Compound, Symmetry, Method, Result
Gd3Mg3Hg2Zn, P-62m, r²SCAN, ρ × λ (worst axis) 46.4 ×10⁻¹⁶ Ω m²
Ca2IrPt3Ge4, "P-4m2, #115", r²SCAN, ρ × λ (worst axis) 68.2 ×10⁻¹⁶ Ω m²
YRe4Si2, "P4_2/mnm, #136", r²SCAN, ρ × λ (worst axis) 21.2 ×10⁻¹⁶ Ω m²
SrCaFeO4, "I4mm, #107", r2SCAN+U, ρ × λ (worst axis) 380 ×10⁻¹⁶ Ω m²; current spin polarization 100 %
La2Rh2In, "Immm, #71", r²SCAN, ρ × λ (worst axis) 22.2 ×10⁻¹⁶ Ω m²
Ti2Co2Pt2ZnAl, "P-4m2, #115", r²SCAN, ρ × λ (worst axis) 23.5 ×10⁻¹⁶ Ω m²
VMoB, "Pnma, #62", r²SCAN, ρ × λ (worst axis) 20.8 ×10⁻¹⁶ Ω m²
Au5In2Ge2, C2/m, r²SCAN, ρ × λ (worst axis) 18.5 ×10⁻¹⁶ Ω m²
SrLa3Pd8, "P3m1, #156", r²SCAN, ρ × λ (worst axis) 27.0 ×10⁻¹⁶ Ω m²
Au10Al2Bi, "Fmmm, #69", r²SCAN, ρ × λ (worst axis) 20.2 ×10⁻¹⁶ Ω m²
Cu3GeSe2S2, "Fmm2, #42", r²SCAN, ρ × λ (worst axis) 25.0 ×10⁻¹⁶ Ω m²
La4GaBiN, Cmcm, r2SCAN+rVV10, ρ × λ (worst axis) 44.4 ×10⁻¹⁶ Ω m²
ordered Ta0.5Nb2.5Sb, "P-4m2, #115", r²SCAN, ρ × λ (worst axis) 33.6 ×10⁻¹⁶ Ω m²
Nb3Rh2Ir3, "Immm, #71", r²SCAN, ρ × λ (worst axis) 16.1 ×10⁻¹⁶ Ω m²
La2NiZnC, "P4/mmm, #123", r²SCAN, ρ × λ (worst axis) 17.0 ×10⁻¹⁶ Ω m²
Sr3Sn2N2, "I4/mmm, #139", r²SCAN, ρ × λ (worst axis) 133 ×10⁻¹⁶ Ω m²
VPt6Ag, "P4/mmm, #123", r²SCAN, ρ × λ (worst axis) 14.7 ×10⁻¹⁶ Ω m²
La4CoPd3, "Pmm2, #25", r²SCAN, ρ × λ (worst axis) 23.8 ×10⁻¹⁶ Ω m²
SrPt4B, "P6/mmm, #191", r²SCAN, ρ × λ (worst axis) 20.3 ×10⁻¹⁶ Ω m²
Sr2Pd12Sb7, "P-3, #147", r²SCAN, ρ × λ (worst axis) 27.9 ×10⁻¹⁶ Ω m²
Y2PdAl6, "P-3m1, #164", r²SCAN, ρ × λ (worst axis) 18.9 ×10⁻¹⁶ Ω m²
MgNi2Pt9, "P4/mmm, #123", r²SCAN, ρ × λ (worst axis) 13.5 ×10⁻¹⁶ Ω m²
Ti2MoZn, P4/mmm, r²SCAN, ρ × λ (worst axis) 12.2 ×10⁻¹⁶ Ω m²
ordered Mg1.5Zn0.5Rh, "Cmmm, #65", r²SCAN, ρ × λ (worst axis) 16.7 ×10⁻¹⁶ Ω m²